DFT results

crystal	symmetry	case	theory	remark	energy ħω_pl of the lowest plasma resonance (highest-conductivity or mean polarisation) [eV]
L21 AlHfNi2	-	-	r²SCAN, for the best-conducting or the mean polarisation	above a zero of ε1 at 1.76 eV that is too damped to count	16.45
zirconium tantalum nitride (Zr4TaN4)	I4/m, no. 87	-	r²SCAN+rVV10, for the best-conducting or the mean polarisation	above a zero of ε1 at 0.48 eV that is too damped to count	15.53
Ta-Mo-Fe compound Ta5Mo4Fe	R-3m, no. 166	wavelength: 633, thickness: 10	r²SCAN, for the best-conducting or the mean polarisation	above a zero of ε1 at 2.30 eV that is too damped to count	15.16
platinum telluride (Pt3Te2)	Cmcm, no. 63	-	r²SCAN, for the best-conducting or the mean polarisation	above a zero of ε1 at 3.21 eV that is too damped to count	19.71
Ba-Sr-Ca compound BaSr8Ca4	I4/m, no. 87	wavelength: 633, thickness: 10	PBEsol, for the best-conducting or the mean polarisation	-	7.72